First-principles data

At the HISS level, rock salt titanium carbide (remark: without LO-TO splitting) shows a maximum zone-center phonon frequency (no LO-TO splitting) of 527 cm⁻¹.